At the r2SCAN+rVV10 level, orthorhombic CsPd2P2 (cesium palladium phosphide) in No. 63 (NM calculation) shows a formation energy from the elements of -0.59 eV/atom.

At the r2SCAN+U level, monoclinic NiMoO3F in No. 9 shows a formation energy from the elements of -1.92 eV/atom.

According to r²SCAN, orthorhombic MnPtZn intermetallic in No. 62 has a formation energy from the elements of -0.55 eV/atom.

At the r²SCAN level, tetragonal UOs2Be2 intermetallic in No. 139 shows a formation energy from the elements of -0.15 eV/atom.

At the r2SCAN+rVV10 level, MnCuSeAt in P3m1 shows a formation energy from the elements of -0.44 eV/atom.

At the r²SCAN level, cubic ScTi3CN3 in No. 221 shows a formation energy from the elements of -1.77 eV/atom.

At the r2SCAN+rVV10 level, orthorhombic CuHgPS4 in No. 33 shows a formation energy from the elements of -0.28 eV/atom.

According to r2SCAN+rVV10, tetragonal K2AgZnF6 (potassium silver zinc fluoride) in No. 87 has a formation energy from the elements of -2.45 eV/atom.

According to r2SCANh, triclinic Cu8B24S13 in No. 1 has a formation energy from the elements of -0.35 eV/atom.

When MnMoO4 (C2/m) is measured, the formation enthalpy is -284.8 kcal/mol (298 K, solution calorimetry). At the r2SCAN+U level, orthorhombic manganese(II) molybdate in No. 65 shows a formation energy from the elements of -2.01 eV/atom.

According to PBE, Cs3EuCl6 in P21/c has a formation energy from the elements of -2.07 eV/atom.

At the PBE level, cubic Cr6CSb2N in No. 225 shows a formation energy from the elements of 0.01 eV/atom.

According to r2SCAN+U, monoclinic K2MnPdCl6 (potassium manganese palladium chloride) in No. 11 has a formation energy from the elements of -1.59 eV/atom.

At the r2SCAN+rVV10 level, cubic Rb2CuScCl6 (rubidium copper scandium chloride) in No. 225 shows a formation energy from the elements of -2.09 eV/atom.

According to PBE, Mn3Os in I4/mmm has a formation energy from the elements of 0.03 eV/atom.

According to r²SCAN, tetragonal Sc2MnCo5B2 (scandium manganese cobalt boride) in No. 127 has a formation energy from the elements of -0.41 eV/atom.